Computed values

CH3NC(CH3)NCH2 adsorbed on Ru(10-15) precovered with 23.6 B per nm² (1.35 nm² cell) was studied in rev-vdW-DF2 (remark: the surface itself rearranges; the search may have missed a lower arrangement of the layer), where its q_Bader(ads) equals -1.35 e, its ΔΦ (after minus before adsorption) equals -1.26 eV and its harmonic ν_max of the adsorbate equals 3066 cm^-1.

Within r2SCAN+rVV10, EtSH adsorbed on bare tetragonal SrTiO3(001), TiO2-ended (coverage 0.83 per nm², intact) (remark: the real surface's reconstruction is left out) is found to have a total Bader charge summed over the adsorbate atoms, net of nuclear charge of 0.08 e and a vacuum level shift upon adsorption of -0.44 eV.

CH3 on Si-terminated tetragonal WSi2(112) in the presence of preadsorbed chlorine (8.0 × 10¹⁴ atoms/cm²) (1.24 nm² cell) was studied in rev-vdW-DF2 (remark: the surface itself rearranges; the layer rearranges into a lower form than its reference; the layer has a lower arrangement that the search missed; may include a further rebuilding of the surface), where its q_Bader(ads) equals -0.59 e, its ΔΦ (after minus before adsorption) equals -0.11 eV and its harmonic ν_max of the adsorbate equals 3049 cm^-1.

atomic H adsorbed on Al-terminated RuAl(100) precovered with 20.5 H per nm² (1.07 nm² cell) was studied in rev-vdW-DF2, where its q_Bader(ads) equals -0.66 e, its ΔΦ (after minus before adsorption) equals 0.30 eV and its harmonic ν_max of the adsorbate equals 1862 cm^-1.

Within r2SCAN+rVV10, HCOOH on the GaN(0001) surface with 3/4 ML NH2 and 1/4 ML NH3 on the top Ga atoms (coverage 0.95 per nm², intact) (remark: the slab has an unscreened polarization field; at best metastable, as a reacted form is lower in r2SCAN+rVV10) is found to have a total Bader charge summed over the adsorbate atoms, net of nuclear charge of -0.09 e and a vacuum level shift upon adsorption of 0.22 eV.

SiMe3Cl adsorbed on bare amorphous Al2O3 (coverage 0.90 per nm², intact) was studied in r2SCAN+rVV10 (remark: one small patch, and a learned potential made the glass; at best metastable, as a reacted form is lower in r2SCAN+rVV10), where its total Bader charge summed over the adsorbate atoms, net of nuclear charge equals 0.01 e and its vacuum level shift upon adsorption equals -1.15 eV.

Within rev-vdW-DF2, the Rh(C2H4)2(acetylacetonato) complex on Rh(111) pre-dosed with 5.1 C2H5 per nm² (1.57 nm² cell, acac: acetylacetonate) is found to have a q_Bader(ads) of 0.03 e, a ΔΦ (after minus before adsorption) of -0.01 eV and a harmonic ν_max of the adsorbate of 3109 cm^-1.

Within r2SCAN+rVV10, CO on Si-H-terminated α-cristobalite SiO2(101) (4.9 Si-H per nm²) (coverage 0.61 per nm², intact) is found to have a total Bader charge summed over the adsorbate atoms, net of nuclear charge of 0.00 e and a vacuum level shift upon adsorption of -0.02 eV.

(CH3)3CNH2 adsorbed on Mo(110) precovered with 2.3 (Cp) per nm² (1.75 nm² cell) was studied in rev-vdW-DF2, where its q_Bader(ads) equals 0.00 e, its ΔΦ (after minus before adsorption) equals -0.29 eV and its harmonic ν_max of the adsorbate equals 3361 cm^-1.

Within rev-vdW-DF2, RuO4 adsorbed on Ru/Si-terminated CsCl-type RuSi(110) precovered with 16.5 Ru per nm² (0.97 nm² cell) (remark: the surface itself rearranges; it may split as it lands) is found to have a q_Bader(ads) of -1.94 e, a ΔΦ (after minus before adsorption) of 0.45 eV and a harmonic ν_max of the adsorbate of 653 cm^-1.

Within rev-vdW-DF2, Si2H6 adsorbed on Si-terminated TaSi2(10-12) precovered with 7.9 CH3 per nm² (1.53 nm² cell) (remark: the surface itself rearranges; an adsorbed state may be short-lived; it may split as it lands; the layer has a lower arrangement that the search missed) is found to have a q_Bader(ads) of 0.00 e, a ΔΦ (after minus before adsorption) of 0.04 eV and a harmonic ν_max of the adsorbate of 2167 cm^-1.

AlI3* on Br-precovered Al-terminated γ-TiAl(110) (7.3 Br per nm²) (1.37 nm² cell) was studied in rev-vdW-DF2 (remark: the surface itself rearranges; an adsorbed state may be short-lived; it may split as it lands; the layer has a lower arrangement that the search missed; may include a further rebuilding of the surface), where its q_Bader(ads) equals 0.07 e, its ΔΦ (after minus before adsorption) equals 0.13 eV and its harmonic ν_max of the adsorbate equals 386 cm^-1.

H2O* on Al/Rh-terminated RhAl(110) precovered with 6.9 Al(CH3)/nm² (1.01 nm² cell) was studied in rev-vdW-DF2, where its q_Bader(ads) equals -0.01 e, its ΔΦ (after minus before adsorption) equals -0.20 eV and its harmonic ν_max of the adsorbate equals 3763 cm^-1.

SiH3(NiPr2) adsorbate on the clean (100) surface of copper (coverage 0.99 per nm², intact) was studied in r2SCAN+rVV10 (remark: at best metastable, as a reacted form is lower in r2SCAN+rVV10), where its total Bader charge summed over the adsorbate atoms, net of nuclear charge equals -0.24 e and its change in surface work function due to the adsorbate equals -0.98 eV.

Cl adatom on Al/Ni-terminated NiAl(110) with 5.3 C2H5 per nm² preadsorbed (0.94 nm² cell) was studied in rev-vdW-DF2 (remark: the layer rearranges into a lower form than its reference), where its q_Bader(ads) equals -0.72 e, its ΔΦ (after minus before adsorption) equals 0.07 eV and its harmonic ν_max of the adsorbate equals 213 cm^-1.

adsorbed SiH2CH3 on the Ni/Si-terminated (111) surface of NiSi at a cyclopentadienyl precoverage of 1.9 nm⁻² (1.54 nm² cell) was studied in rev-vdW-DF2, where its q_Bader(ads) equals -0.01 e, its ΔΦ (after minus before adsorption) equals 0.16 eV and its harmonic ν_max of the adsorbate equals 3017 cm^-1.